| formula | symmetry | system | method | remark | result |
|---|---|---|---|---|---|
| rubidium lithium zirconium selenide Rb2Li2ZrSe4 | C222 | - | HSE06 hybrid DFT | - | computed smallest direct gap 3.354 eV; hole mass (harmonic mean over directions) 0.957 m_e |
| In5Al2N3As4 | R3m | - | HSE06 hybrid DFT | - | computed band gap 0.00 eV |
| CsBi2NbSe6 | C2/m | - | HSE06 hybrid DFT | - | computed band gap 1.21 eV |
| ordered Mg0.5Zn0.5O | R-3m | - | MACE-MPA-0 (machine-learned potential) | - | energy relative to the Cm structure 36.23 meV/atom |
| Ni2CuAgIn2 | Amm2 | - | MACE-MPA-0 (machine-learned potential) | - | volume 18.0 Å³ per atom |
| ordered Cs0.5Rb0.5Ag3Te2 | C2/m | uniaxially strained by +0.8% along [001] | HSE06 hybrid DFT | - | volume 39.9 Å³ per atom |
| manganese chromium tin sulfide Mn2CrSnS6 | R3 | - | PBEsol+DMFT | - | largest lasting moment of a d shell in the paramagnet 4.092 μB; largest instantaneous moment of a d shell 4.193 μB |
| V3HfCN3 | P4/mmm | - | rVV10 | doubtful | net moment 0.01 μB per atom |
| U2Ni3Al | P63/mmc | - | GGA-PBEsol | - | transverse speed of sound in a polycrystal 2.095 km/s; elastic Debye temperature 286.7 K |
| Rh5NiAl6 | Cmmm | - | r2SCAN+rVV10 | - | volume 12.9 Å³ per atom |
| BaSn3S4 | Cmmm | - | HSE06 hybrid DFT | - | computed band gap 0.37 eV |
| YNi4Cd intermetallic | F-43m | (001) biaxial strain, ε = +1% | r2SCAN meta-GGA | - | density 8.466 g/cm³; mean distance to the nearest neighbour 2.584 Å; shortest distance from Y to its first shell of neighbours 2.878 Å; longest distance from Y to its first shell of neighbours 3.029 Å; strain normal to the (001) plane -0.970 % |